Q: What does HISS+SOC give for a (001)-oriented Co1 Ge1 Te1 surface in Pbca, no. 61 (11.0 Å film)?
A: The electron affinity (EA) is 4.38 eV.

Q: What does DFT-PBEsol give for a (0001)-oriented hexagonal Gd2O3 surface (17.5 Å film)?
A: The electron affinity (EA) is 2.85 eV.
Experimentally, Gd2O3 (Ia-3) has an electron affinity of 2.5 eV.